neutral Si–N hydrolysis of SiF3-NHSi(OH)3 (Si3N4 cluster model) in water (associative mechanism, in pure water, 3 extra water molecules treated explicitly) was studied in LC-ωPBE-D3(BJ)/SMD//B3LYP-D4 (remark: this method missed its lab check), where its free energy of the pre-reaction complex with respect to the isolated reactants at 25 °C equals 5.8 kJ/mol, its ΔG‡(TS1) vs. separated reactants (Si–O formation, 25 °C) equals 20.0 kJ/mol, its free energy of intermediate 1 (adduct) at 25 °C with respect to the separated reactants equals -0.4 kJ/mol, its ΔG(separated reactants → adduct Int2) at 25 °C equals 8.4 kJ/mol, its free energy of the H-transfer transition state TS3 relative to the isolated reactants at 25 °C equals 11.3 kJ/mol and its Gibbs energy of the third reaction intermediate (adduct) minus the summed Gibbs energies of the individual reactants at 25 °C equals -17.7 kJ/mol.
Within rev-vdW-DF2, SiH3CH3 adsorbed on Co/Si-terminated CoSi(100) precovered with 1.9 (Cp) per nm² (1.56 nm² cell) (remark: it may split as it lands) is found to have a shortest Si-Co distance (adsorbate Si, surface Co) of 2.30 Å, a shortest bond from adsorbate Si to surface Si of 2.73 Å, a shortest H-Co distance (adsorbate H, surface Co) of 1.50 Å, a C–H bond distance in the adsorbate of 1.10 Å, a C–Si bond distance in the adsorbate of 1.89 Å and a longest Si–H bond in the adsorbed species of 1.83 Å.
The reaction SiH2* → SiH* + H* (decomposition of an adsorbed fragment; the group's H moves to a surface Ge atom that is bonded to its site) bridging neighbouring atoms of two dimers in one row (Ge and Sn) on clean Ge(001)-(2×1) apart from the reaction site (A = 2.56 nm² per surface cell) was studied in rev-vdW-DF2//r2SCAN+rVV10 (remark: r2SCAN+rVV10 missed its lab check on barriers; the surface rearranged as it relaxed), where its Ea, largest rise from a local minimum to a saddle point equals 0.83 eV.
Be diffusion by exchange with a vacancy in Ta2AlC (P6_3/mmc, no. 194) (substitutional on the Al site, paired with V_Al) was studied in optB86b-vdW on r2SCAN geometries (remark: the same calculation in r2SCAN missed its lab check; diffusion in real samples may be far faster), where its Q with thermal equilibrium vacancies (relative to bulk Al) equals 3.65 eV.
Within r2SCAN+rVV10, the band of the antisymmetric Hf-N stretch of N bonded to two C and Hf (mixed with the rock of CH3 bonded to C; 2 modes per cell) at the reacting site after the step Hf(NEtMe)4 → Hf(NEtMe)3* + NEtMe* on fully dehydroxylated α-quartz SiO2(0001) (siloxane-terminated) (in-plane cell area of 1.4 nm²) (remark: such values missed their lab check in r2SCAN+rVV10; the product may have lower forms) is found to have an intensity-weighted average harmonic wavenumber of 564 cm-1 and a harmonic wavenumber with deuterium substituted for hydrogen of 489 cm-1.
An O atom (neighbours Ga at 1.82 Å (which has 4 O), Zn at 2.08 Å (4 O), Zn at 2.09 Å (4 O), In at 2.26 Å (4 O); 2.1 Å from the defect) at an O vacancy (charge 0; the missing O was bonded to 1 In and 2 Ga; nearest metals In at 1.6 Å, Ga at 1.7 Å, Ga at 2.2 Å, Zn at 3.4 Å and Zn at 3.5 Å) in a-In–Ga–Zn–O with cation ratio In:Ga:Zn = 2:1:1 was studied in HSE06 ΔSCF on r2SCAN geometries (remark: not checked against measurements; a learned potential made the glass), where its ΔBE(O 1s) relative to the O mean in the defect-free film equals 0.28 eV.
Cr replacing La (Cr_La) in hexagonal lanthanum(III) oxide (P-3m1, no. 164) (q = +1, S = 1, approx. C3v) was studied in DD-PBE0 on HSE06 geometries, where its net spin magnetization summed over all Cr sites equals 1.88 electrons, its net spin magnetization summed over all La sites equals 0.01 electrons and its net spin magnetization summed over all O sites equals 0.10 electrons.
Cl on O's site next to a vacancy of Al in alpha-Al2O3 (R-3c) (in its lowest form at each charge) was studied in DD-r2SCAN (remark: not checked against measurements), where its ΔV_rel (q = -2, EF = EV) equals 11.1 Å^3, its ΔV_rel (q = -2, EF = EC) equals -5.0 Å^3, its dE_f/dε_∥ ((001) biaxial strain, tension positive, charge state -2, EF = E_VBM) equals -436 meV/%, its strain derivative of the defect formation energy for uniaxial stress along [100] (tensile strain positive), charge state -2, EF at the VBM, minimum over defect orientations equals -196 meV/% and its maximum strain derivative of the defect formation energy over orientations, uniaxial tension along [100], charge state -2, Fermi level at the VBM equals -73 meV/%.